First-principles data

Task: estimate the CCSD(T) embedded in RPA+ result for diffusion of interstitial Fe in boron nitride (hexagonal, net charge 0, unpaired electrons: 2) (remark: this method missed its lab check).
Answer: hopping barrier within the (0 0 1) plane 0.84 eV

Task: estimate the RPA+ on r²SCAN's orbitals result for the N–vacancy pair moving on the O sublattice in hafnium(IV) oxide (monoclinic, singly positive) (remark: this method missed its lab check).
Answer: energy barrier to migration along [1 $\bar{1}$ 0] 2.35 eV

Task: estimate the r2SCAN result for Ge migration by the interstitial mechanism in ZnSe (space group F-43m) (zinc-blende, charge +2).
Answer: 3D migration energy barrier E$_{m}$ 0.83 eV

Q: What does RPA+ on HSE06's orbitals give for the Al–vacancy pair moving on the Ti sublattice in titanium(IV) oxide (anatase, net charge -5) (remark: The guest and the vacancy have formal charges of one sign, so they may repel, and be kept together only by the definition; this method missed its lab check)?
A: The hopping barrier within the (1 0 $\bar{1}$) plane is 2.40 eV.